Calculations on C14H14N4O4 (P-1) (biaxially strained by +4.5% in the (100) plane) with GAM (remark: doubtful) yield a CBM effective mass of 8.39 m_0. With hybrid DFT (HSE06), we obtain for ramsdellite-type titanium(IV) oxide (uniaxially strained by +1.5% along [010]) a CBM effective mass of 2.44 m_0. Experimentally, unstrained TiO2 (anatase, I41/amd) has an electron mass of 1 m_e (smallest effective mass, slightly oxygen-deficient). With r²SCAN+rVV10, we obtain for C14H14I6Sn (Cc) a CBM effective mass of 0.43 m_0. With rVV10, we obtain for C48H20I4 (P-1) (remark: doubtful) a CBM effective mass of 2.93 m_0.